compound	symmetry	functional	C44 [GPa]	Poisson's ratio (Voigt–Reuss–Hill average)	longitudinal acoustic velocity (polycrystalline average) [km s⁻¹]	transverse sound velocity v_t of the polycrystalline aggregate [km s⁻¹]	elastic Debye temperature θ_D [K]	experimental value
S	P3₂21	r2SCAN+D3(BJ)	8.74	0.280	3.611	1.997	226.6	S (amorphous, glassy): Poisson's ratio = 0.379 (273 K); S (orthorhombic, Fddd): Debye temperature = 165 K (0 to 10 K, calorimetric)
Ta₄Nb₅Rh	P4/mmm	PET-MAD-S 1.6 (machine-learned potential)	45.14	0.375	3.949	1.764	227.5	-